Calculated properties

When gaseous GaHMe2 (name: hydridodimethylgallium) is calculated with ωB97X-D3(BJ), the zero-point vibrational energy (ZPVE) is 2.122 eV.
We ran r²SCAN+rVV10 on interstitial Ru in zincblende indium phosphide (F-43m) (remark: this charge state isn't settled) and found that its Bader charge on Ru for defect charge state q = +2 is 0.01 e and its Bader charge on Ru for defect charge state q = +1 is 0.07 e.
When the aqueous cleavage of the Si-N bond of Si(NH2)(OH)2-NHSiH3 (a cluster model of silicon nitride) by water (3 further explicit waters, in pure water, associative path) is calculated with ωB97M-V/SMD//B3LYP-D4 (remark: this method missed its lab check; ωB97M-V's Si-N barriers are far below those from measured etch rates), the activation free energy at 25 °C (largest rise from the reactants or any earlier minimum) is 53.8 kJ/mol and the log10 of the Eyring rate constant per bond (s⁻¹) in pure water at 25 °C is 3.4.
We ran r²SCAN on vacant O site in low-density amorphous InGaZnO<sub>4</sub> (mass density 5.24 g/cm³) (Fermi level at the conduction band edge, relative to ½O<sub>2</sub>) (remark: a learned potential made the glass; not checked against measurements) and found that its SD over samples of E<sub>f</sub>,min + E<sub>m</sub>,LR, q = +2 is 0.26 eV.
We ran LDA on r²SCAN+rVV10 geometries on the 8-cation-layer CeO<sub>2</sub>(110) slab (fluorite, Fm-3m) in vacuum (HF coverage of 4 per 42 Å² on each side) (remark: not checked against measurements; sensitive to the arrangement of H) and found that its abs(E<sub>vac</sub>(top face) − E<sub>vac</sub>(bottom face)) is 0.01 eV.
When SiHCl<sub>3</sub> adsorbed on the Mo (321) facet is calculated with optB88-vdW//rev-vdW-DF2 (remark: the same calculation in rev-vdW-DF2 missed its lab check; some starts fell apart, so it may be short-lived), the adsorption energy, with more negative values meaning stronger binding is -0.92 eV and the ΔE<sub>form</sub> with HCl, SiH<sub>4</sub> and H<sub>2</sub> gases as the energy reference is -3.41 eV.
We ran PBE0-D3(BJ)//ωB97X-D3(BJ) on TeCl<sub>3</sub>⁻ formation by electron attachment to gas-phase TeCl<sub>4</sub> with loss of a neutral chlorine atom (remark: not checked against measurements) and found that its thermodynamic energy threshold E<sub>thr</sub> at 0 K is -1.16 eV.
We ran rev-vdW-DF2//r²SCAN+rVV10 on the reaction O-[C5H10F3Si]* + Ru(EtCp)2 → O-Ru(EtCp)* + [C5H10F3Si]EtCp (Ru(EtCp)2 = bis(ethylcyclopentadienyl)ruthenium) at a full inhibitor layer of (dimethylamino)dimethyl(3,3,3-trifluoropropyl)silane (bound by SiMe2(C2H4CF3)(NMe2) + H* → SiC5H10F3* + C2H7N; 0.7 per nm²) on methylated amorphous SiO<sub>2</sub> with 2.8 Si-CH<sub>3</sub>/nm² and 1.4 OH/nm² (model of SiOCH) (surface cell area 1.45 nm²) (remark: not checked against measurements; one patch of a glass that a learned potential made; the slab may have a lower form) and found that its energy change of reaction from isolated reactants to adsorbed products is 2.35 eV and its reaction energy to the fully separated products, referenced to the separated reactants is 3.47 eV.
When a Zn atom (neighbours O at 1.92, 1.94, 1.98 and 2.08 Å; nearest metal Ga at 2.90 Å; 6.51 Å from the defect) at an O vacancy holding one H (charge 0; as H on metal; the missing O was bonded to 2 Ga and 1 Zn; nearest metals Zn at 1.6 Å, Ga at 1.9 Å, Ga at 2.2 Å, Zn at 3.3 Å and Zn at 3.6 Å) in a-GaZnO (Ga:Zn = 2:1) is calculated with HSE06 on r²SCAN geometries (remark: a learned potential made the glass; this form is never the stable one in HSE06), the spin-up minus spin-down s-electron count in the atomic PAW sphere is 0.002 electrons, the l = 1 projected spin population in the atom's PAW augmentation sphere is 0.002 electrons and the d contribution to the atomic spin moment inside the PAW sphere is 0.001 electrons.
We ran B2GP-PLYP-D3(BJ)//ωB97X-D3(BJ) on the gas-phase dissociative electron attachment e⁻ + HfCp → Hf + Cp⁻ (remark: not checked against measurements; spin-contaminated; an atom's spin-orbit lowering may be too small) and found that its thermodynamic energy threshold E<sub>thr</sub> at 0 K is 2.48 eV.
When the third intermediate in the aqueous cleavage of the Si-N bond of Si(NH2)F2-NHSiH3 (a cluster model of silicon nitride) by water (3 further explicit waters, in pure water, associative path; at this point: adduct) is calculated with ωB97M-V/SMD//B3LYP-D4, the bond order (Wiberg) of the Si–N linkage to the departing fragment is 0.77, the intrinsic atomic orbital (IAO) charge on the Si center is 1.91 e, the q<sub>IAO</sub>(leaving N) is -1.20 e and the WBI(Si–O, new bond) is 0.71.
When dissociative electron attachment to gas-phase ZrCl(NH<sub>2</sub>)<sub>2</sub> forming NH<sub>2</sub>⁻ and ZrCl(NH<sub>2</sub>) is calculated with PBE0-D3(BJ)//ωB97X-D3(BJ) (remark: not checked against measurements; a ground state's spin is unsure), the thermodynamic energy threshold E<sub>thr</sub> at 0 K is 3.92 eV.